According to the RPA on formation and cohesion (on PBEsol's orbitals), GaGe2Li4Ni3 (R3m, No. 160) has a formation energy by the RPA of -0.36 eV per atom.

At the the RPA on formation and cohesion (on PBEsol's orbitals) level, ScCoC2 (P4/nmm) (remark: from ferromagnetic hcp Co) shows a formation energy by the RPA of -0.35 eV per atom.